DFT results

With r2SCAN, we obtain for Y3MoO6 (R-3) (remark: doubtful: a missing or small moment may come from starting with too little spin, or none) a formation enthalpy of -3.26 eV/atom.

With PBEsol, we obtain for Ag3P11 (Cm) (+2% biaxial strain in the (100) plane) an onset energy of strong light absorption (abs. coeff. 10/μm) of 1.679 eV, a reflectivity R(λ = 589 nm) of 42.90 %, a refractive index n (λ = 589 nm) of 4.418, an extinction coefficient k at 589 nm of 1.263, a refractive index n (λ = 193 nm) of 1.694 and an extinction coefficient k at 193 nm of 2.297.

Calculations on Y3Hg4Al2 (C2/m) with MS0 (remark: doubtful: it includes the strain energy of another functional's geometry) yield a formation enthalpy of -0.69 eV/atom.

Calculations on LiLu2NbO6 (P21/c) (+0.8% biaxial strain in the (010) plane) with HISS+SOC yield a theoretical direct gap Eg,dir of 6.084 eV.

Calculations on ordered Cd0.75Zn0.25S0.25Se0.75 (P3m1) with PBEsol yield a cell volume per atom of 25.9 Å³ per atom.

With PBEsol, we obtain for CrIr5 (Cmmm) (spins parallel) a largest single-site spin moment (m_max) of 1.190 μ_B, an electronic DOS in a window of about ±0.4 eV centered on the Fermi energy of 0.866 states/eV per atom and a spin polarization ratio near the Fermi energy of 14.57 %.

With r2SCAN, we obtain for Nb2Cr2CN2 (Imm2) an electronic DOS in a window of about ±0.2 eV centered on the Fermi energy of 0.326 states/eV per atom, a spin polarization ratio near the Fermi energy of -18.84 % and a largest single-site spin moment (m_max) of 2.446 μ_B.

With PET-OMat-S (machine-learned potential), we obtain for Y4As3Bi (Cmmm) a VRH shear modulus G of 41.56 GPa, a polycrystalline Young's modulus (Hill) of 103.6 GPa, a ν_VRH of 0.247, a longitudinal sound speed in the polycrystalline material of 4.467 km/s, an aggregate shear-wave velocity VS of 2.590 km/s and a Debye temperature (elastic) of 287.2 K.